Simulation summary

When a free-standing 0.46 nm diameter [10-10] nanowire of Al3Ir (P63/mmc, hexagonal) (8-atom Al6Ir2 repeat unit, axial transport at 300 K) is calculated with PBEsol + non-self-consistent spin-orbit coupling on rescaled r²SCAN geometries (remark: not checked against measurements; partly reconstructed from the ideal cut; run without spin, though it may be magnetic), the conductance in the ballistic limit is 2.85 G₀, the conductance per unit cross-section in the ballistic limit is 1.34 ×10¹⁵ S/m², the ballistic conductance per unit area normalised by its bulk value is 5.14 and the electrical conductivity normalized to the bulk value for the same constant relaxation time is 3.47.

When a free-standing 0.83 nm diameter [2-1-10] nanowire of TaSi2 (P6222) (18 atoms per repeat, as Ta6Si12, 300 K, current along the wire) is calculated with PBEsol on rescaled r²SCAN geometries (remark: not checked against measurements; partly reconstructed from the ideal cut), the conductance in the ballistic limit is 3.23 G₀, the conductance per unit cross-section in the ballistic limit is 0.463 ×10¹⁵ S/m², the ballistic conductance per unit area normalised by its bulk value is 1.24 and the electrical conductivity normalized to the bulk value for the same constant relaxation time is 1.33.

When a free-standing 0.86 nm diameter [0001] nanowire of Cu2Al3 (P-3m1, trigonal) (20-atom Al12Cu8 repeat unit, axial transport at 300 K) is calculated with r²SCAN (remark: not checked against measurements), the conductance in the ballistic limit is 2.99 G₀, the conductance per unit cross-section in the ballistic limit is 0.398 ×10¹⁵ S/m², the ballistic conductance per unit area normalised by its bulk value is 0.749 and the electrical conductivity normalized to the bulk value for the same constant relaxation time is 0.436.

When a free-standing 0.97 nm diameter [2-1-10] nanowire of Re (P63/mmc) (14 atoms per repeat, 300 K, current along the wire) is calculated with PBEsol + non-self-consistent spin-orbit coupling on rescaled r²SCAN geometries (remark: not checked against measurements), the conductance in the ballistic limit is 11.9 G₀, the conductance per unit cross-section in the ballistic limit is 1.25 ×10¹⁵ S/m², the ballistic conductance per unit area normalised by its bulk value is 1.28 and the electrical conductivity normalized to the bulk value for the same constant relaxation time is 1.22.